gaseous RhCp(OH2), name: aqua(cyclopentadienyl)rhodium by ωB97M-V//ωB97X-D3(BJ) -> Rh 4d share of the orbital emptied by vertical ionization 48 %, C 2p share of the orbital emptied by vertical ionization 42 %, Rh 5s share of the orbital emptied by vertical ionization 6 %, root-mean-square radius of the orbital emptied by vertical ionization 1.8 Å
gaseous RhH(PF3)4, name: hydridotetrakis(trifluorophosphine)rhodium by ωB97M-V//ωB97X-D3(BJ) -> Rh 4d share of the orbital emptied by vertical ionization 46 %, P 3p share of the orbital emptied by vertical ionization 21 %, P 3s share of the orbital emptied by vertical ionization 15 %, F 2p share of the orbital emptied by vertical ionization 12 %, share of the orbital emptied by vertical ionization that lies outside the free atoms' occupied shells 6 %, root-mean-square radius of the orbital emptied by vertical ionization 1.8 Å
gaseous RhCl(PF3)2, name: chlorobis(trifluorophosphine)rhodium by ωB97M-V//ωB97X-D3(BJ) -> Rh 4d share of the orbital emptied by vertical ionization 79 %, Rh 5s share of the orbital emptied by vertical ionization 10 %, Cl 3p share of the orbital emptied by vertical ionization 4 %, root-mean-square radius of the orbital emptied by vertical ionization 1.3 Å
gaseous Rh(thd)(CO), name: carbonyl(2,2,6,6-tetramethyl-3,5-heptanedionato)rhodium by ωB97M-V//ωB97X-D3(BJ) -> Rh 4d share of the orbital emptied by vertical ionization 83 %, Rh 5s share of the orbital emptied by vertical ionization 10 %, O 2p share of the orbital emptied by vertical ionization 5 %, root-mean-square radius of the orbital emptied by vertical ionization 1.2 Å